Formula  Space group  System  Theory  Theoretical smallest direct gap [eV]
GaAl$_4$N$_5$  I$\bar{4}$  at a pressure of 10 GPa  r2SCAN+D3(BJ)  4.370